Simulation summary

the decomposition of surface-bound CH3CH2I to surface-bound CH2CH2I and H on Ru(0001) with 4.9 coadsorbed I atoms per nm² (slab area 1.02 × 10⁻¹⁴ cm² per cell) was studied in rev-vdW-DF2, where its dTS(C-H), breaking bond equals 1.61 Å, its ν‡ (magnitude of the imaginary frequency, fixed slab) equals 792 1/cm, its q_Bader(ads) at the TS equals -0.13 e and its ZPE difference between transition state and initial state equals -0.18 eV.
Within rev-vdW-DF2, the reaction Ir(hfac)(CO)2* + O* → Ir(CF3C(O)CC(CF3)O)(CO)2* + OH* on Ir(111) precovered with 5.0 O per nm² (1.61 nm² cell, hfac: hexafluoroacetylacetonate) is found to have a dTS(C-H), breaking bond of 1.50 Å, a transition-state H–O distance for the bond being formed of 1.17 Å, a ν‡ (magnitude of the imaginary frequency, fixed slab) of 1205 1/cm, a q_Bader(ads) at the TS of -1.07 e and a ZPE difference between transition state and initial state of -0.22 eV.
Within rev-vdW-DF2, the reaction cyclo[C(CH3)CH2CH2CHCH]* → MeCpH* + H* on Al-terminated D023-ZrAl3(110) (MeCpH: 1-methylcyclopentadiene) is found to have a dTS(C-H), breaking bond of 1.63 Å, a ν‡ (magnitude of the imaginary frequency, fixed slab) of 834 1/cm, a q_Bader(ads) at the TS of -0.94 e and a ZPE difference between transition state and initial state of -0.20 eV.
Within rev-vdW-DF2, the reaction Rh(EtCp)(cod)* + O* → Rh(cyclo[CCH2CH2CHCHCH2CH2CH])(EtCp)* + OH* on Rh(100) (cod: 1,5-cyclooctadiene) is found to have a dTS(C-H), breaking bond of 1.38 Å, a transition-state H–O distance for the bond being formed of 1.27 Å, a ν‡ (magnitude of the imaginary frequency, fixed slab) of 1370 1/cm, a q_Bader(ads) at the TS of -0.38 e and a ZPE difference between transition state and initial state of -0.11 eV.
Within rev-vdW-DF2, HCHO* → HCO* + H* on Mo(110) precovered with 3.6 PF3/nm² (slab area 1.12 × 10⁻¹⁴ cm² per cell) is found to have a dTS(C-H), breaking bond of 1.61 Å, a ν‡ (magnitude of the imaginary frequency, fixed slab) of 974 1/cm, a q_Bader(ads) at the TS of -1.06 e and a ZPE difference between transition state and initial state of -0.13 eV.
Within rev-vdW-DF2, the reaction Ti(CH3)2Cp2* → Ti(CH2)(CH3)Cp2* + H* on Si-terminated C54-TiSi2(111) precovered with 17.6 Ti per nm² (slab area 1.82 × 10⁻¹⁴ cm² per cell) (remark: the program warned about an electronic state) is found to have a dTS(C-H), breaking bond of 1.53 Å, a ν‡ (magnitude of the imaginary frequency, fixed slab) of 1062 1/cm, a q_Bader(ads) at the TS of -3.03 e and a ZPE difference between transition state and initial state of -0.11 eV.
H atom transfer from adsorbed CH3N(CH3)CH2CH2NCH3 to the Al-terminated Ni2Al3(10-11) surface, leaving CH3N(CH3)CH2CHNCH3* was studied in rev-vdW-DF2, where its dTS(C-H), breaking bond equals 2.32 Å, its ν‡ (magnitude of the imaginary frequency, fixed slab) equals 481 1/cm, its q_Bader(ads) at the TS equals -1.43 e and its ZPE difference between transition state and initial state equals -0.22 eV.
dissociation of adsorbed CH4 into CH3* and H* on the Ni/Si-terminated (111) surface of NiSi at a CH3 precoverage of 5.2 nm⁻² (slab area 1.16 × 10⁻¹⁴ cm² per cell) was studied in rev-vdW-DF2, where its dTS(C-H), breaking bond equals 1.78 Å, its ν‡ (magnitude of the imaginary frequency, fixed slab) equals 603 1/cm, its q_Bader(ads) at the TS equals -0.32 e and its ZPE difference between transition state and initial state equals -0.10 eV.
Within rev-vdW-DF2, the decomposition of surface-bound CH3CHOH to surface-bound CH3COH and hydrogen adatom on Pt(111) is found to have a dTS(C-H), breaking bond of 1.40 Å, a ν‡ (magnitude of the imaginary frequency, fixed slab) of 772 1/cm, a q_Bader(ads) at the TS of 0.22 e and a ZPE difference between transition state and initial state of -0.17 eV.
*CH3CCH → *CH3CC + *H on the Al/Ru-terminated RuAl(110) facet was studied in rev-vdW-DF2, where its dTS(C-H), breaking bond equals 1.48 Å, its ν‡ (magnitude of the imaginary frequency, fixed slab) equals 798 1/cm, its q_Bader(ads) at the TS equals -0.57 e and its ZPE difference between transition state and initial state equals -0.17 eV.